First-principles data

Within DFT-r2SCAN, LiRhSnZr (F-43m, cubic) is found to have a theoretical direct band gap of 2.020 eV.

Within MACE-MPA-0 (machine-learned potential), CoGe₂HfNb (C2/m, monoclinic) (-1% biaxial strain in the (001) plane) is found to have a strain energy of 2.650 meV atom⁻¹ and an average in-plane stress (σxx + σyy)/2 (tensile > 0) of -2.683 GPa.